Calculations on ruthenium (space group Fmm2, #42) with EAM (force field) yield an E − E_hcp of 120.7 meV per atom.
With optB88-vdW, we obtain for zinc (space group Fm-3m, #225) (remark: doubtful: it includes the strain energy of another functional's geometry) an E − E_hcp of 37.73 meV per atom.